formula, case, theory, remark, cation layer 1 effective coordination number (layers numbered from the +P face), cation layer 2 effective coordination number (layers numbered from the +P face), cation layer 3 effective coordination number (layers numbered from the +P face), cation layer 4 effective coordination number (layers numbered from the +P face), cation layer 5 effective coordination number (layers numbered from the +P face), cation layer 6 effective coordination number (layers numbered from the +P face)
unsupported (001) nanosheet comprising 6 cationic layers of orthorhombic Pca21-ZrO2, "Ps along c, 1 × (OH⁻ on the + face, H⁺ on the − face) adsorbed per cell of area 27 Å²", r2SCAN+rVV10, not checked against measurements, 5.5, 6.8, 6.7, 6.8, 6.6, 5.7